Calculations on the zirconium gallium nitride Zr$_2$GaN (P6$_3$/mmc) with BLYP yield a density of states within about 0.2 eV of the Fermi energy of 0.334 states/eV per atom.

With PBEsol, we obtain for the tantalum platinum nitride Ta$_3$PtN (Pm-3m) a density of states within about 0.2 eV of the Fermi energy of 0.716 states/eV per atom, a G$_H$ of 103.3 GPa, a VRH Young's modulus of 276.0 GPa, a C11 of 437.1 GPa, a C12 of 201.5 GPa and a C44 of 94.61 GPa.

With PBEsol, we obtain for the hafnium tantalum nitride HfTaN$_2$ (P6$_3$/mmc) a volumetric mass density of 14.78 g/cc, a mean nearest-neighbour (NN) spacing of 2.208 Å, a unit-cell parameter a of 3.041 Å, a lattice constant c of 10.87 Å and a Ta-site bond length averaged over the 6 nearest neighbours of 2.196 Å.

Calculations on intermetallic TaRuBi (F-43m) with r2SCAN+rVV10 yield a hole effective mass (harmonic mean over directions) of 0.633 m₀.

With r2SCAN, we obtain for the barium gold aluminum germanide BaAuAl$_2$Ge (I4mm) a density of states within about 0.2 eV of the Fermi energy of 0.276 states/eV per atom, a free-carrier plasma energy averaged over all directions of 3.857 eV, a bare in-plane plasma frequency ω$_p$,ab of 4.509 eV, a Drude ħω_p (c-axis component) of 1.994 eV, a directionally averaged resistivity–mean free path product of 23.45 10⁻¹⁶ Ω m² and an in-plane ρ$_0$ × λ (⊥ c) of 17.41 10⁻¹⁶ Ω m².

With SevenNet-0 (machine-learned potential), we obtain for the strontium lead oxide SrPb$_3$O$_4$ (I4mm) (remark: doubtful: it includes the strain energy of another functional's geometry) a formation energy per atom of -1.47 eV/atom.

Calculations on CsKScInCl$_6$ (R3) with PBEsol yield an average volume per atom of 30.9 Å3/atom.

With PBEsol, we obtain for CaMgAsN$_3$ (P2$_1$) an effective mass of electrons of 0.32 m₀.

With LDA, we obtain for CuPSe (Pnma) a formation energy per atom of -0.14 eV/atom.

With GW (G₀W₀@r2SCAN), we obtain for In$_2$Al$_2$P$_3$Sb (R3m) (-1% biaxial strain in the (11-20) plane) a calculated bandgap energy of 1.35 eV.

Calculations on the cadmium mercury zinc sulfide CdHgZn$_2$S$_4$ (R3m) (-3% uniaxial strain along [11-20]) with Stillinger-Weber (force field) (remark: without LO-TO splitting) yield a top zone-centre optical mode of 457 cm^-1.

Calculations on the cobalt aluminum silicide Co$_2$AlSi$_2$ (P-3m1) (-0.75% biaxial strain in the (10-10) plane) with HSE06 yield a density of states within about 0.2 eV of the Fermi energy of 0.220 states/eV per atom, an E$_{strain}$ of 1.928 meV/atom and an average in-plane normal stress (+ tensile, − compressive) of -3.519 GPa.

With r2SCAN+rVV10, we obtain for intermetallic TiNbZr$_4$Zn$_6$ (I4/mmm) a calculated bandgap energy of 0.00 eV.

Calculations on the scandium gallium aluminum nitride Sc$_2$GaAlN$_4$ (P4mm) with PBEsol (remark: doubtful: the gap is so narrow that the bands may be inverted) yield an effective mass of electrons of 0.22 m₀.

With PET-OMat-S (machine-learned potential), we obtain for the potassium lanthanum niobium oxide KLa$_2$NbO$_6$ (C2/m) (+1.5% biaxial strain in the (010) plane) an average volume per atom of 16.5 Å3/atom.

Calculations on La2Y2PSbBi2 (P2/m) with WC yield a density of states within about 0.4 eV of the Fermi energy of 0.220 states/eV per atom.